Simulation summary

| Crystal | Space group | Method | Result |
|---|---|---|---|
| tetragonal Al<sub>4</sub>Au<sub>2</sub>LaSi | P4/nmm | DFT-r2SCAN | elastic modulus c<sub>11</sub> 170 GPa; elastic modulus c<sub>12</sub> 78.5 GPa; elastic modulus c<sub>13</sub> 77.9 GPa; elastic modulus c<sub>33</sub> 176 GPa; elastic modulus c<sub>44</sub> 69.6 GPa; elastic modulus c<sub>66</sub> 75.3 GPa |
| rhombohedral Ag<sub>2</sub>Br<sub>6</sub>MnNa | R3 | r²SCAN+U+rVV10 | Bader partial charge averaged over Na sites 0.87 e; Bader partial charge averaged over Ag sites 0.61 e; Bader partial charge averaged over Mn sites 1.37 e; Bader partial charge averaged over Br sites -0.58 e |